Calculated properties

Crystal  Case  Method  Remark  Result
P3̅m1 HfS2 with N at 1.7×10²¹ cm⁻³ on 5.56% of S sites  layered bulk crystal, periodic neutral dopants, pristine r2SCAN+rVV10 cell, no SOC  TASK on r2SCAN+rVV10 geometries  not checked against measurements  energy shift of the top of the valence band on doping, with the cores of the host atoms lined up -0.030 eV; unfolded spectral weight of the valence band maximum 93 %; proportion of the VBM wavefunction residing on N 0.6 %; E_C(doped) − E_C(undoped) with the host cores aligned 0.248 eV; remaining spectral weight at the bottom of the conduction band 85 %; N contribution to the conduction band minimum 0.8 %
cubic SrTiO3 (Pm-3m) with Zr at 6.25% of the Ti positions and a dopant density of 1.0 × 10²¹ /cm³  periodically repeated neutral dopants, lattice constants fixed at the undoped r2SCAN values, no SOC  TASK on r2SCAN geometries  not checked against measurements; forms that distort the whole host were lower  energy shift of the top of the valence band on doping, with the cores of the host atoms lined up -0.023 eV; unfolded spectral weight of the valence band maximum 100 %; proportion of the VBM wavefunction residing on Zr 0.0 %; E_C(doped) − E_C(undoped) with the host cores aligned 0.045 eV; remaining spectral weight at the bottom of the conduction band 84 %; Zr contribution to the conduction band minimum 0.6 %
4H-SiC (P63mc) with N on 0.781% of the Si sites (3.8×10²⁰ cm⁻³)  periodic array of neutral dopants, site beside 4 C (quasi-cubic), at the undoped r2SCAN lattice, site symmetry m, no spin-orbit coupling  TASK on r2SCAN geometries  not checked against measurements; another form is close in energy, and other methods may prefer it  energy shift of the top of the valence band on doping, with the cores of the host atoms lined up -0.005 eV; unfolded spectral weight of the valence band maximum 85 %; proportion of the VBM wavefunction residing on N 0.7 %; E_v(minority spin) − E_v(majority spin) -0.057 eV; E_C(doped) − E_C(undoped) with the host cores aligned 0.001 eV; remaining spectral weight at the bottom of the conduction band 92 %
BAs:Si (F-43m, [Si] = 1.1×10²¹ cm⁻³, 3.12% of the As sublattice)  periodically repeated neutral dopants, lattice constants fixed at the undoped r2SCAN values, no SOC  HSE06 on r2SCAN geometries  not checked against measurements  energy shift of the top of the valence band on doping, with the cores of the host atoms lined up 0.150 eV; unfolded spectral weight of the valence band maximum 98 %; proportion of the VBM wavefunction residing on Si 2.5 %; E_C(doped) − E_C(undoped) with the host cores aligned 0.067 eV; remaining spectral weight at the bottom of the conduction band 99 %; Si contribution to the conduction band minimum 1.0 %
GaP (F-43m) with Al on 3.12% of the Ga sites (7.7×10²⁰ cm⁻³)  periodic array of neutral dopants, at the undoped r2SCAN lattice, no spin-orbit coupling  r2SCAN  not checked against measurements  energy shift of the top of the valence band on doping, with the cores of the host atoms lined up -0.015 eV; unfolded spectral weight of the valence band maximum 100 %; proportion of the VBM wavefunction residing on Al 0.4 %; E_C(doped) − E_C(undoped) with the host cores aligned -0.010 eV; remaining spectral weight at the bottom of the conduction band 99 %; Al contribution to the conduction band minimum 1.2 %
β-Ga2O3 (C2/m) with P on 1.67% of the Ga sites (6.3×10²⁰ cm⁻³)  periodic array of neutral dopants, site beside 4 O, at the undoped r2SCAN lattice, site symmetry m, no spin-orbit coupling  TASK on r2SCAN geometries  not checked against measurements  energy shift of the top of the valence band on doping, with the cores of the host atoms lined up -0.021 eV; unfolded spectral weight of the valence band maximum 93 %; proportion of the VBM wavefunction residing on P 0.0 %; E_C(doped) − E_C(undoped) with the host cores aligned -0.098 eV; remaining spectral weight at the bottom of the conduction band 99 %; P contribution to the conduction band minimum 0.5 %
MgZnO2 in space group Pmc2₁ with 3.12% Ce substitution on the Zn sublattice, 6.6×10²⁰ cm⁻³  neutral dopants arranged periodically in an ordered alloy, fixed undoped r2SCAN cell, without spin-orbit interaction  LAK on r2SCAN geometries  not checked against measurements  energy shift of the top of the valence band on doping, with the cores of the host atoms lined up -0.019 eV; unfolded spectral weight of the valence band maximum 94 %; proportion of the VBM wavefunction residing on Ce 0.0 %; E_v(minority spin) − E_v(majority spin) 0.000 eV; E_C(doped) − E_C(undoped) with the host cores aligned 0.010 eV; remaining spectral weight at the bottom of the conduction band 92 %
hexagonal GaN (P63mc) in which Y substitutes for 1.39% of the Ga (dopant concentration 6.1×10²⁰ cm⁻³)  periodically repeated neutral dopants, lattice constants fixed at the undoped r2SCAN values, no SOC  TASK on r2SCAN geometries  not checked against measurements  energy shift of the top of the valence band on doping, with the cores of the host atoms lined up -0.021 eV; unfolded spectral weight of the valence band maximum 99 %; proportion of the VBM wavefunction residing on Y 0.4 %; E_C(doped) − E_C(undoped) with the host cores aligned 0.029 eV; remaining spectral weight at the bottom of the conduction band 98 %; Y contribution to the conduction band minimum 0.4 %
cerium-doped GeO2 in the rutile (P42/mnm) structure (Ce on 2.08% of Ge sites, 7.5×10²⁰ Ce atoms per cm³)  neutral-dopant supercell, cell held at the pristine r2SCAN lattice, point symmetry mmm at the site, spin-orbit coupling omitted  r2SCAN  not checked against measurements; another form is close in energy, and other methods may prefer it  energy shift of the top of the valence band on doping, with the cores of the host atoms lined up 0.008 eV; unfolded spectral weight of the valence band maximum 97 %; proportion of the VBM wavefunction residing on Ce 0.0 %; E_C(doped) − E_C(undoped) with the host cores aligned 0.136 eV; remaining spectral weight at the bottom of the conduction band 93 %; Ce contribution to the conduction band minimum 0.1 %
N-doped CdTe (F-43m, 2.3×10²⁰ cm⁻³, 1.56% of Te sites substituted)  periodic doping, neutral charge state, lattice vectors held at pristine r2SCAN+rVV10 values, SOC off  r2SCAN  not checked against measurements  energy shift of the top of the valence band on doping, with the cores of the host atoms lined up 0.001 eV; unfolded spectral weight of the valence band maximum 97 %; proportion of the VBM wavefunction residing on N 1.2 %; E_C(doped) − E_C(undoped) with the host cores aligned -0.123 eV; remaining spectral weight at the bottom of the conduction band 90 %; N contribution to the conduction band minimum 1.9 %
MgZnO2 (Pmc21) with Sb on 3.12% of the Zn sites (6.6×10²⁰ cm⁻³)  ordered alloy, periodic array of neutral dopants, at the undoped r2SCAN lattice, site symmetry m, no spin-orbit coupling  TASK on r2SCAN geometries  not checked against measurements; another form is close in energy, and other methods may prefer it  energy shift of the top of the valence band on doping, with the cores of the host atoms lined up -0.015 eV; unfolded spectral weight of the valence band maximum 94 %; proportion of the VBM wavefunction residing on Sb 0.0 %; E_C(doped) − E_C(undoped) with the host cores aligned 0.134 eV; remaining spectral weight at the bottom of the conduction band 88 %; Sb contribution to the conduction band minimum 3.4 %
SiGe (F-43m) with V on 3.12% of the Ge sites (7.3×10²⁰ cm⁻³)  ordered alloy, periodic array of neutral dopants, at the undoped r2SCAN lattice, no spin-orbit coupling  r2SCAN  not checked against measurements  energy shift of the top of the valence band on doping, with the cores of the host atoms lined up -0.077 eV; unfolded spectral weight of the valence band maximum 85 %; proportion of the VBM wavefunction residing on V 12 %; E_v(minority spin) − E_v(majority spin) 0.130 eV; E_C(doped) − E_C(undoped) with the host cores aligned 0.060 eV; remaining spectral weight at the bottom of the conduction band 79 %
GaP (F-43m) with Se on 1.56% of the P sites (3.9×10²⁰ cm⁻³)  periodic array of neutral dopants, at the undoped r2SCAN lattice, no spin-orbit coupling  TASK on r2SCAN geometries  not checked against measurements  energy shift of the top of the valence band on doping, with the cores of the host atoms lined up -0.028 eV; unfolded spectral weight of the valence band maximum 99 %; proportion of the VBM wavefunction residing on Se 0.7 %; E_C(doped) − E_C(undoped) with the host cores aligned -0.045 eV; remaining spectral weight at the bottom of the conduction band 94 %; Se contribution to the conduction band minimum 1.9 %
P63mc phase of AlN incorporating 1.3×10²¹ Y atoms per cm³ in place of 2.78% of its Al atoms  periodically repeated neutral dopants, lattice constants fixed at the undoped r2SCAN values, no SOC  r2SCAN  not checked against measurements  energy shift of the top of the valence band on doping, with the cores of the host atoms lined up -0.043 eV; unfolded spectral weight of the valence band maximum 95 %; proportion of the VBM wavefunction residing on Y 2.9 %; E_C(doped) − E_C(undoped) with the host cores aligned -0.038 eV; remaining spectral weight at the bottom of the conduction band 96 %; Y contribution to the conduction band minimum 2.9 %
Zn-substituted GaAlAs2 (P-4m2, 6.25% of Ga atoms replaced, dopant density 6.8×10²⁰ cm⁻³)  neutral dopants arranged periodically in an ordered alloy, fixed undoped r2SCAN cell, without spin-orbit interaction  HSE06 on r2SCAN geometries  not checked against measurements  energy shift of the top of the valence band on doping, with the cores of the host atoms lined up 0.108 eV; unfolded spectral weight of the valence band maximum 98 %; proportion of the VBM wavefunction residing on Zn 1.8 %; E_C(doped) − E_C(undoped) with the host cores aligned 0.080 eV; remaining spectral weight at the bottom of the conduction band 94 %; Zn contribution to the conduction band minimum 0.7 %
O-doped AlP (F-43m, 7.6×10²⁰ cm⁻³, 3.12% of P sites substituted)  periodic dopant array, charge state q = 0, cell fixed to the undoped r2SCAN lattice, local symmetry 3m, no SOC  HSE06 on r2SCAN geometries  not checked against measurements  energy shift of the top of the valence band on doping, with the cores of the host atoms lined up -0.027 eV; unfolded spectral weight of the valence band maximum 91 %; proportion of the VBM wavefunction residing on O 0.5 %; E_v(minority spin) − E_v(majority spin) 0.010 eV; E_C(doped) − E_C(undoped) with the host cores aligned 0.030 eV; remaining spectral weight at the bottom of the conduction band 86 %